Calculated properties

At the r²SCAN+rVV10//rev-vdW-DF2 level, AlClI3 adsorbed on Al-terminated Al3Ta(110) (remark: the same calculation in rev-vdW-DF2 missed its lab check; a bond is so stretched that an adsorbate may be little more than its pieces) shows an E_f (vs. Al(s), HCl(g), HI(g), H2(g)) of -6.58 eV.
At the optB88-vdW//rev-vdW-DF2 level, SiHCl2* on the Si-terminated hexagonal MoSi2(10-11) surface (remark: the same calculation in rev-vdW-DF2 missed its lab check; some starts fell apart, so it may be short-lived) shows a ΔEf (vs. HCl(g), SiH4(g), H2(g)) of -2.32 eV.
According to rev-vdW-DF2, adsorbed CHCHCHCHC on Mo(321) (remark: this method missed its lab check) has a formation energy w.r.t. CH4(g) + H2(g) of 3.08 eV.
According to optB88-vdW//rev-vdW-DF2, Cp adsorbed on Al/Co-terminated CoAl(110) (remark: the same calculation in rev-vdW-DF2 missed its lab check) has a formation energy w.r.t. CH4(g) + H2(g) of 4.77 eV.